Task: estimate the r²SCAN+rVV10 result for a polar Pca2_1 Hf0.5Zr0.5O2(001) slab between the Ti faces of two TiN(111) electrodes shorted together (8 cation planes thick, ordered alloy, rock-salt TiN strained to fit the film, abrupt single-domain model, polarization counted from cubic fluorite, with 1 O removed for each outermost cation at its top interface) (remark: not checked against measurements; an energy is sensitive to spin).
Answer: energy difference between the polarities (polarized up minus down) -0.02 J/m²

Task: estimate the DFT-HSE06 result for polar orthorhombic (Pca21) ZrO2 with Co on 6.25% of the cation sites and compensating vacancies on 3.12% of the O sites (stress-free, one quasi-random Zr30Co2O62 cell, single domain, axis 1 the long one and 3 along the polarization as counted from fluorite) (remark: not checked against measurements).
Answer: piezoelectric constant d33 -0.7 pm/V, piezoelectric constant d31 -4.3 pm/V, piezoelectric constant d32 -3.1 pm/V, piezoelectric constant d15 -4.3 pm/V, piezoelectric constant d24 6.9 pm/V and piezoelectric constant d33,f of a clamped film (along c) -2.77 pm/V

Task: estimate the rev-vdW-DF2//r²SCAN+rVV10 result for the reaction O-[C4H12NSi]* + MoCl5 → O-MoCl4* + [C4H12NSi]Cl at a full inhibitor layer of bis(dimethylamino)dimethylsilane (bound by SiMe2(NMe2)2 + H* → SiC4H12N* + C2H7N; 1.4 per nm²), less one molecule per cell, on Cu2O(100) surface bearing 5.6 bridging OH groups per nm², representing the native oxide of copper (supercell area of 1.43 nm²) (remark: not checked against measurements).
Answer: transition-state energy (relative to the separated reactants) 0.52 eV, activation barrier (from the adsorbed state) 2.70 eV, reaction energy (from the separated reactants to the adsorbed products) -0.83 eV and reaction energy (from the separated reactants to the separated products) -1.13 eV

Task: estimate the r²SCAN on HSE06 geometries result for C on Al's site next to interstitial O in α-Al2O3 in R-3c (charge +2, spin 1/2, about C1 symmetry, nucleus: O with 1 O at 1.40 Å and 1 C at 1.41 Å, part of the defect, 2.08 Å from the atom with the most spin) (remark: the sign means little, as η is near 1).
Answer: quadrupole coupling eQVzz/h of ¹⁷O 17.4 MHz

Q: What does scalar-relativistic r²SCAN give for an isolated pair of neutral Cu and Xe atoms (lowest electronic state found, classical scattering by the repulsive part of the potential, Cu striking Xe at rest, by laboratory energy) (remark: not checked against measurements)?
A: The nuclear stopping cross section (at 148 eV) is 288 eV Å², the nuclear stopping cross section (at 445 eV) is 554 eV Å², the nuclear stopping cross section (at 1484 eV) is 1040 eV Å² and the nuclear stopping cross section (at 4452 eV) is 1640 eV Å².

Q: What does LAK on r²SCAN geometries give for an O atom (bonded to 2 In, 1 Ga and 1 Zn; 3.37 Å from the defect) at an O vacancy holding one H (charge +1; as H on metal; the missing O was bonded to 2 In and 1 Ga; nearest metals Ga at 1.9 Å, In at 2.4 Å, In at 2.9 Å, Zn at 3.3 Å and Zn at 4.0 Å) in low-density amorphous InGaZnO4 (4.75 g/cm³) (remark: such values missed their lab check; a learned potential made the glass; the sign means little, as η is near 1)?
A: The quadrupole coupling C_Q of ¹⁷O is 0.70 MHz.

Task: estimate the DFT-r2SCAN result for polar orthorhombic (Pca21) ZrO2 with Ga on 6.25% of the cation sites and compensating vacancies on 1.56% of the O sites ((001) film at -1% biaxial strain, one quasi-random Zr30Ga2O63 cell, single domain, axis 1 the long one and 3 along the polarization as counted from fluorite) (remark: not checked against measurements).
Answer: elastic constant C44 71 GPa, elastic constant C55 62 GPa and elastic constant C66 104 GPa

Task: estimate the a collision-limit estimate on PBE0-D3(BJ) result for the gas-phase reaction [Zn(SH)2]2 → 2 Zn(SH)2 (remark: not checked against measurements).
Answer: log10 of an upper bound on the high-pressure rate constant in s⁻¹ (200 °C) 6.9, log10 of an upper bound on the high-pressure rate constant in s⁻¹ (300 °C) 9.0 and log10 of an upper bound on the high-pressure rate constant in s⁻¹ (400 °C) 10.4